formula  case  method  remark  result
baddeleyite-type hafnium dioxide  niobium at the hafnium position adjacent to indium at the hafnium position, charge +1, spin 1/2, about C1 symmetry, nucleus: Hf with 7 O at 2.04 to 2.23 Å, 2.23 Å from the atom with the most spin  HSE06  -  net spin on the atom (in its Voronoi cell) -0.012 electrons; net p spin on the atom (in its PAW sphere) -0.001 electrons; net d spin on the atom (in its PAW sphere) -0.012 electrons
bare GaAs(110)  O atom (in CH3O; bonded to C, and to Ga of the surface) of the adsorbed product of the step MeOH → OMe* + H* (MeOH dissociates at a bond to H), coverage 0.74 per nm²  HSE06 ΔSCF on r2SCAN+rVV10 geometries  not checked against measurements; the product may have lower forms  core-level O 1s binding-energy shift (relative to O bonded to H and C in gaseous MeOH) -4.05 eV
H₂O(ads) on NiSi₂(111) with Si termination and a precoverage of 15.6 Si/nm²  slab cell with a surface area of 1.15 nm²  rev-vdW-DF2  this method missed its lab check on clean surfaces  adsorption energy (negative if bound) -0.18 eV
Al on the Hf sublattice at the 180° domain boundary on (010) in polar orthorhombic HfO₂ (Pca2_1, No. 29)  tetragonal pattern preserved, polar layers aligned, ε = +1% biaxial ⊥ polar axis, q = -1, site (0, 0, 0) in the non-polar parent cell, 53 Å² of wall per defect, O kept within its cation tetrahedron during wall motion  r2SCAN+rVV10  not checked against measurements; uncorrected for its images' field, which can attract the wall  barrier for the wall to step through the defect (easier direction) 0.100 eV; barrier for the wall to step through the defect (harder direction) 0.329 eV; highest overall climb for the wall to pass the defect (easier direction) 0.798 eV; highest overall climb for the wall to pass the defect (harder direction) 0.798 eV